Calculated properties

1. (101) surface of α-cristobalite SiO₂ with 4.9 Q³ silanols per nm², reaction O-TiBr3* + H2O → O-TiBr2(OH)* + HBr (co-reactant's ligand exchange; following O-H* + TiBr4 → O-TiBr3* + HBr; the grafted Ti is bonded to one O of the surface), 1.63 nm² supercell: HSE06-D3(BJ)//r2SCAN+rVV10 with a ωB97M-V cluster correction (remark: not checked against measurements) reactant adsorption energy (negative if bound) -1.04 eV, reaction energy with reactants and products at infinite separation 0.01 eV, E(adsorbed products before desorption) − E(separated reactants) -0.38 eV, energy change on desorption of the product molecule (adsorbed → gas) 0.39 eV